Calculations on BaSrPb$_2$O$_6$ [Imm2] (shear strain of +1.5% between the [100] and [010] directions) with WC yield a m$_e$* of 0.44 m_0. With GGA-PBE, we obtain for SrFeCO2 [P4/mmm] (spins alternating (001) planes) a density of states within about 0.4 eV of the Fermi energy of 0.509 states/eV per atom, a highest spin magnetic moment among all atomic sites of 1.647 Bohr magnetons and an E − E$_{FM}$ (reference started ferromagnetic) of 92.93 meV per Fe atom. Calculations on RbLiS [P4/nmm] with PBEsol+D3(BJ) yield a calculated direct gap E$_g$,dir of 3.233 eV. Calculations on La$_2$YAl$_3$O$_9$ [P4/mmm] with r²SCAN yield a lattice parameter a of 3.753 Å, a cell parameter along the c axis of 11.26 Å, a D$_{calc}$ of 6.196 g cm⁻³, a mean NN distance of 2.021 Å, a smallest first-neighbour distance of yttrium of 2.604 Å and a maximum distance from Y to its first-shell neighbors of 2.654 Å.